{"formula": "ZrAlSe", "sg": "P4/nmm", "xc": "r2SCAN", "lowest optical phonon frequency at Γ (imaginary shown as negative) [cm⁻¹]": 98.86}
{"formula": "SO2", "sg": "P2_1", "case": "at 3 GPa", "xc": "vdW-DF-C09", "lowest optical phonon frequency at Γ (imaginary shown as negative) [cm⁻¹]": 92.89}
{"formula": "MgYInCu", "sg": "F-43m", "xc": "PBEsol", "lowest optical phonon frequency at Γ (imaginary shown as negative) [cm⁻¹]": 82.12, "dimensionless electron–phonon coupling λel-ph": 0.383, "conduction-electron mean free path at 300 K [nm]": 8.402}
{"formula": "CsRbKSb", "sg": "F-43m", "xc": "PET-MAD-S 1.6+D3(BJ) (machine-learned potential)", "lowest optical phonon frequency at Γ (imaginary shown as negative) [cm⁻¹]": 55.90}
{"formula": "NS", "sg": "P2_1/c", "case": "at 1.5 GPa", "xc": "HSE06+D3", "remark": "doubtful: a label or description may not fit the structure that was computed", "lowest optical phonon frequency at Γ (imaginary shown as negative) [cm⁻¹]": 84.95}
{"formula": "GaAl2N3", "sg": "Imm2", "case": "at 9 GPa", "xc": "PBEsol", "lowest optical phonon frequency at Γ (imaginary shown as negative) [cm⁻¹]": 210.3, "direction-averaged lattice contribution to the thermal conductivity at 300 K [W m⁻¹ K⁻¹]": 130.7, "isotropic average of the lattice thermal conductivity tensor at 300 K in the absence of isotopic disorder [W m⁻¹ K⁻¹]": 138.1}
{"formula": "C15 TaV2", "case": "(111) plane strained biaxially by +1.6%", "xc": "PET-MAD-S 1.6 (machine-learned potential)", "lowest optical phonon frequency at Γ (imaginary shown as negative) [cm⁻¹]": 140.4}
{"formula": "LaYGa2Al2", "sg": "P-3m1", "xc": "PET-OMat-S (machine-learned potential)", "lowest optical phonon frequency at Γ (imaginary shown as negative) [cm⁻¹]": 29.68}
{"formula": "TiO", "sg": "P-6m2", "xc": "HSE06", "lowest optical phonon frequency at Γ (imaginary shown as negative) [cm⁻¹]": 465.5}
{"formula": "BeZn2S3", "sg": "Imm2", "xc": "PBEsol", "lowest optical phonon frequency at Γ (imaginary shown as negative) [cm⁻¹]": 91.40, "mean electronic dielectric constant ε∞": 5.871, "direction-averaged lattice contribution to the thermal conductivity at 300 K [W m⁻¹ K⁻¹]": 21.74, "isotropic average of the lattice thermal conductivity tensor at 300 K in the absence of isotopic disorder [W m⁻¹ K⁻¹]": 23.25, "orientationally averaged refractive index in the long-wavelength limit": 2.423}
{"formula": "RuNi2Ag", "sg": "R-3m", "xc": "HSE06", "lowest optical phonon frequency at Γ (imaginary shown as negative) [cm⁻¹]": 66.74}
{"formula": "Sc5AlN6", "sg": "Cmmm", "xc": "HSE06", "lowest optical phonon frequency at Γ (imaginary shown as negative) [cm⁻¹]": -90.85}
{"formula": "Ni4Zn3Al", "sg": "I4/mmm", "xc": "SevenNet-l3i5 (machine-learned potential)", "lowest optical phonon frequency at Γ (imaginary shown as negative) [cm⁻¹]": 135.7}
{"formula": "LiSi2P3", "sg": "Imm2", "case": "+2.25% shear strain between [001] and [100]", "xc": "HSE06", "lowest optical phonon frequency at Γ (imaginary shown as negative) [cm⁻¹]": 103.6}
{"formula": "ordered In0.75Al0.25P0.5As0.5", "sg": "Amm2", "case": "+1% [001] uniaxial strain", "xc": "PET-OMAD-S (machine-learned potential)", "lowest optical phonon frequency at Γ (imaginary shown as negative) [cm⁻¹]": 43.37}
{"formula": "Pb3SnS2Se2", "sg": "R-3m", "xc": "MACE-MPA-0 (machine-learned potential)", "lowest optical phonon frequency at Γ (imaginary shown as negative) [cm⁻¹]": -25.17}
{"formula": "MgCa2S3", "sg": "Immm", "xc": "MACE-MPA-0 (machine-learned potential)", "lowest optical phonon frequency at Γ (imaginary shown as negative) [cm⁻¹]": 17.96}
{"formula": "ordered Ge0.7Sn0.3", "sg": "Imm2", "xc": "GFN1-xTB (tight binding)", "lowest optical phonon frequency at Γ (imaginary shown as negative) [cm⁻¹]": 30.07}
{"formula": "Be4IrAl", "sg": "F-43m", "xc": "PET-OMAD-S (machine-learned potential)", "lowest optical phonon frequency at Γ (imaginary shown as negative) [cm⁻¹]": 242.6, "direction-averaged lattice contribution to the thermal conductivity at 300 K [W m⁻¹ K⁻¹]": 20.98, "isotropic average of the lattice thermal conductivity tensor at 300 K in the absence of isotopic disorder [W m⁻¹ K⁻¹]": 21.05}
{"formula": "TiIrPt", "sg": "P6_3/mmc", "xc": "PET-OMAD-S (machine-learned potential)", "lowest optical phonon frequency at Γ (imaginary shown as negative) [cm⁻¹]": 86.56}
{"formula": "InGaZnO4", "sg": "R3m", "case": "at 2.5 GPa", "xc": "r2SCAN", "lowest optical phonon frequency at Γ (imaginary shown as negative) [cm⁻¹]": 89.54, "direction-averaged lattice contribution to the thermal conductivity at 300 K [W m⁻¹ K⁻¹]": 24.11, "κL (⊥ c, 300 K) [W m⁻¹ K⁻¹]": 27.27, "lattice contribution to the c-axis thermal conductivity at 300 K [W m⁻¹ K⁻¹]": 17.79, "isotropic average of the lattice thermal conductivity tensor at 300 K in the absence of isotopic disorder [W m⁻¹ K⁻¹]": 24.68}
{"formula": "Sr3Al2As3P", "sg": "C2", "case": "-1.2% uniaxial strain along [100]", "xc": "HSE06", "lowest optical phonon frequency at Γ (imaginary shown as negative) [cm⁻¹]": 57.62}
{"formula": "YAgS2", "sg": "Pmm2", "xc": "PBEsol", "lowest optical phonon frequency at Γ (imaginary shown as negative) [cm⁻¹]": 67.08}
{"formula": "RhPt2Sn", "sg": "P4/mmm", "xc": "HSEsol", "lowest optical phonon frequency at Γ (imaginary shown as negative) [cm⁻¹]": 112.3}